According to r2SCAN+rVV10, ML CuInP2S6 (CuInP2S6 prototype) (uniform polarization reversal at fixed lattice) (remark: not checked against measurements) has a switching barrier of 245.99 meV per 10-atom cell.